DFT results

compound	symmetry	theory	cell volume per atom [Å^3/atom]
scandium vanadium oxide (ScV₃O₉)	C2/c	r²SCAN+U	16.5
ZnInAsS	R3m	r²SCAN+rVV10	24.0